Calculated properties

DFT-r2SCAN run on ScPO₄ in #181 finished: principal component of the electric field gradient at the oxygen site = 9.05 ×10²¹ V/m², electric field gradient asymmetry η at the oxygen nucleus = 0.01, magnitude of CQ(O) = 5.60 MHz, highest O NQR frequency = 1.68 MHz
DFT-r2SCAN run on La₃Co₇Zn₂ in #166 finished: maximum local spin magnetic moment μ_spin within a sphere = 1.74 μ_B